* TiSi2 (Strukturbericht C54), (131) twin boundary, As on Si site, substituting on the most open Si site, one solute atom per 0.73 nm², with a the shortest axis and c the longest: r²SCAN (remark: not checked against measurements) energy of the segregated solute minus that of the solute on a substitutional site in bulk TiSi2 0.19 eV